Calculated properties

[HSE06 hybrid DFT] rock salt ScN: formation energy from the elements = -2.13 eV/atom [experiment: formation enthalpy = -285 kJ/mol (298 K)]
[r2SCAN+D3(BJ)] In2AlGaSe6 [R3m], 1 + 1 superlattice: formation energy from the elements = -0.75 eV/atom
[rVV10] TaNbS4 [P-3m1], 1 + 1 superlattice: D(E) averaged from about 0.4 eV below to about 0.4 eV above E_F = 0.524 states/eV per atom, G_VRH = 30.42 GPa, polycrystalline Young's modulus (Hill) = 75.22 GPa, C11 = 152.7 GPa, C12 = 33.17 GPa, C13 = 15.30 GPa
[HISS] SnHgSe2, 2D sheet: calculated band gap = 0.98 eV